Simulation summary

Task: estimate the r2SCAN ΔSCF on r2SCAN+rVV10 geometries result for a surface O atom (bonded to 3 Hf, and to Si of the adsorbate; 1.0 Å below the adsorbate-free surface's top heavy atom) beside intact adsorbed SiH3Cl on hydroxylated m-HfO2(-111) with terminal and bridging OH coverages of 2.3 and 2.3 nm⁻² (adsorbed at a surface density of 0.76 × 10¹⁴ per cm²) (remark: its lab check passed, but had no case like this; partly dissociated, with a bond stretched by over 18%; at best metastable, as a reacted form is lower).
Answer: core-level O 1s binding energy (from the vacuum level of the adsorbate-free surface, calibrated to one measured line) 536.28 eV, core-level O 1s binding-energy shift (relative to the substrate's own line) 1.07 eV, initial-state part of the O 1s shift (relative to the substrate's own line) 0.64 eV and final-state (screening) part of the O 1s shift (relative to the substrate's own line) 0.43 eV